First-principles data

Crystal  Space group  Theory  Stiffness matrix element C33 [GPa]  Stiffness matrix element C44 [GPa]  Polycrystalline Poisson's ratio ν (Hill average)  Polycrystalline P-wave velocity [km s⁻¹]  Isotropic aggregate VS [km s⁻¹]  Debye characteristic temperature from elastic data [K]
RbCaSbI6  P312  SG4  6.36  2.92  0.332  1.704  0.855  78.05